Calculated properties

magnesium cadmium selenide Mg$_2$CdSe$_3$ (Cc), (010) surface plane, outermost layer MgCdSe$_2$, subsurface Mg$_2$Se$_2$, from the bulk band edges | DFT-HSE06 | E$_{vac}$ − E$_{CBM}$: 3.90 eV
cadmium zinc telluride CdZnTe$_2$ (I$\bar{4}$2d), aluminum substituting for zinc (Al$_{\mathrm{Zn}}$) | r2SCAN+rVV10 with HSE06 band edges | (+1/0) thermodynamic transition level above the valence band edge: 1.86 eV | (+1/0) thermodynamic transition level below the conduction band edge: 0.01 eV